Within transition-state theory on r²SCAN+rVV10, the etch step (*O)2SiF2 + HF(g) + HF(g) → (*O)SiF3 + *OH + HF(g) (HF breaking the Si-O back bond, with a second HF as the proton's relay; once the site has reacted with 1 HF) on a-SiO₂ (1.4 free OH nm⁻²) (attack on the 1.59 Å bond of the Si with pre-reaction bonds to F (1.58, 1.58 Å) and O (1.59, 1.61 Å), in a cell of 1.45 nm²) (remark: this method missed its lab check on barriers; one patch of a glass that a learned potential made; one site of one small amorphous model; other bonds change too; the surface is metastable, as it has a lower form) is found to have a log10 of the rate constant of crossing the barrier in s⁻¹ (from the adsorbed state, 25 °C) of -7.1, a log10 of the rate constant of crossing the barrier in s⁻¹ (from the adsorbed state, 250 °C) of 0.6 and a log10 of the rate constant of crossing the barrier in s⁻¹ (from the adsorbed state, 600 °C) of 4.6. An interstitial Mo atom in ferroelectric lithium metaniobate in R3c, rhombohedral was studied in r2SCAN (remark: the spin is unsure; a lower state may be missing; the guest may have taken a host atom's site), where its unpaired electrons (charge +2) equals 2. Within HSE06, substitutional F on the O site in amorphous In-Ga-O (In:Ga = 3:1) (O site originally coordinated by Ga (1.82 Å) and two In (2.23 and 2.24 Å)) (remark: a learned potential made the glass; not checked against measurements; one site in one model) is found to have a Fermi level, counted upwards from the conduction band minimum, at which the ion takes two electrons and parts into a neutral O vacancy and a distant ion (charge +1) of 0.98 eV. Within ωB97M-V/C-PCM//B3LYP-D4, the aqueous oxidation of the Si-Si bond of SiH(OSiH3)(SiH3)-SiH3 (a cluster model of silicon's native oxide) by ClO⁻ (3 further explicit waters, etchant at 1 mol/L, one-step oxidation) (remark: this method missed its lab check; the change with temperature is unreliable; only the oxidant's O transfer was searched, and its Cl transfer may be much faster) is found to have a log10 of the Eyring rate per bond in s⁻¹ (80 °C, 1 mol/L of etchant) of 5.2. Within r2SCAN, an O atom occupying a P lattice site in zinc-blende indium monophosphide (charge 0, Td symmetry, local vibrational mode: the only one, 3-fold degenerate, in a phonon gap) (remark: its lab check passed, but had no case like this; may depend on the cell's size and k-points) is found to have a harmonic wavenumber of 246 cm-1 and a harmonic wavenumber (¹⁸O in place of ¹⁶O at the defect's O) of 233 cm-1. Within harmonic transition-state theory on optB88-vdW//rev-vdW-DF2, the dissociation of Ta(CH₃O)₅(NH₃)* into Ta(CH₃O)₅(NH₂)* and H* on N-terminated ε-TaN(10-11) (remark: the same calculation in rev-vdW-DF2 missed its lab check on barriers; the barrier may be too low, as DFT didn't follow the whole path) is found to have a log10 of the forward rate constant in s⁻¹ (200 °C) of 1.5, a log10 of the forward rate constant in s⁻¹ (300 °C) of 3.5, a log10 of the forward rate constant in s⁻¹ (400 °C) of 4.9 and a log10 of the backward rate constant in s⁻¹ (300 °C, per site at unit coverages) of 0.2. Within ωB97X-D3(BJ), gaseous LaEt2(OH) (name: diethyl(hydroxo)lanthanum) is found to have a zero-point energy of 3.723 eV. Within LAK on r²SCAN geometries, a Zn atom (bonded to 4 O; 3.48 Å from the defect) at interstitial H (charge +1; as a hydroxyl; nearest metals Ga at 2.4 Å, Zn at 2.4 Å, Zn at 2.5 Å, Ga at 2.6 Å and Zn at 2.7 Å) in amorphous ternary oxide containing gallium and zinc in a mole ratio of 1 to 5 (remark: such values missed their lab check; a learned potential made the glass; the sign means little, as η is near 1) is found to have a quadrupole coupling C_Q of ⁶⁷Zn of 18.8 MHz. Within RPBE on r²SCAN geometries, Mo migration by the vacancy mechanism in ZrC in Fm-3m (on Zr's site, paired with a vacancy of Zr) (remark: not checked against measurements) is found to have a solute-vacancy binding energy (positive if they attract) of 0.86 eV. A Zn atom (bonded to 4 O; 3.68 Å from the defect) at an O vacancy (charge 0; the missing O was bonded to 2 Ga and 1 Zn; nearest metals Ga at 1.0 Å, Ga at 2.0 Å, Zn at 2.4 Å, Zn at 3.1 Å and Zn at 3.6 Å) in In-Ga-Zn oxide (amorphous, 1:3:6 metal atomic ratio) was studied in HSE06 on r²SCAN geometries (remark: such values missed their lab check; a learned potential made the glass), where its quadrupole coupling C_Q of ⁶⁷Zn equals -36.6 MHz. Reacted TiI4 (split into I3Ti (on Ir and O) and I (on Ir)) on Ir(111)-(2×2)-O (θ = 1/4, fcc sites) (0.98 nm⁻² coverage) was studied in r²SCAN on r²SCAN+rVV10 geometries (remark: other products may be lower), where its work function with the adsorbate equals 5.61 eV. Cl on O's site in amorphous In-Zn oxide (In:Zn = 5:1) (at an O site originally bonded to In at 2.04 Å, In at 2.07 Å, In at 2.11 Å) was studied in HISS (remark: a learned potential made the glass; not checked against measurements; one site in one model; it settled at another place or with other bonds), where its Fermi level, counted upwards from the conduction band minimum, at which the ion takes two electrons and parts into a neutral O vacancy and a distant ion (charge +1) equals 0.63 eV. initially bare Si0.5Ge0.5(100), with buckled dimers (p(2×2)), after adsorbing 9.8 O per nm² (1.23 nm² cell) was studied in r²SCAN+rVV10 (remark: a rebuilt layer, which a real surface needn't reach; one random arrangement of the alloy), where its mean Bader charge (added O bonded to 2 Si) equals -1.69 e and its mean O-Si bond length (added O bonded to 2 Si) equals 1.635 Å. Within r2SCAN, heavily Se-doped InN (P6₃mc) at a doping level of 4.5×10²⁰ cm⁻³ (1.39% of N replaced) (periodic impurity array (q = 0), undoped r2SCAN latt. params., site sym. 3m) (remark: not checked against measurements) is found to have a mean nearest-neighbor distance of Se of 2.571 Å, a shortest nearest-neighbor distance of Se of 2.564 Å, a longest nearest-neighbor distance of Se of 2.593 Å, a displacement of Se from the lattice site of 0.05 Å and a mean nearest-neighbor distance of the replaced atom in the undoped host of 2.163 Å. Within transition-state theory with Eckart tunneling on PW6B95-D3(BJ)//ωB97X-D3(BJ), the gas-phase ligand exchange TaBr5 + Al(N(CH3)2)3 → Ta(N(CH3)2)Br4 + Al(N(CH3)2)2Br (remark: not checked against measurements; in ωB97M-V at 300 °C it's limited by collisions, so only an upper bound; overstated, as the saddle lies below the reactants) is found to have a log10 of the rate constant in cm³ molecule⁻¹ s⁻¹ (100 °C, high-pressure limit) of -9.7, a log10 of the rate constant in cm³ molecule⁻¹ s⁻¹ (200 °C, high-pressure limit) of -9.7, a log10 of the rate constant in cm³ molecule⁻¹ s⁻¹ (300 °C, high-pressure limit) of -9.6 and a log10 of the rate constant in cm³ molecule⁻¹ s⁻¹ (400 °C, high-pressure limit) of -9.6. the process that consumes MoCl₄(g) and 3 SiH₃CH₃(g) to deposit MoSi₂(s) and evolve SiCl₄(g), 3 H₂(g) and 3 CH₄(g) was studied in rev-vdW-DF2 (remark: this method missed its lab check, putting depositions too far uphill), where its electronic reaction energy equals -5.23 eV, its reaction free energy with each gas at 1 bar (200 °C) equals -6.23 eV, its reaction free energy with each gas at 1 bar (300 °C) equals -6.45 eV and its reaction free energy with each gas at 1 bar (400 °C) equals -6.67 eV.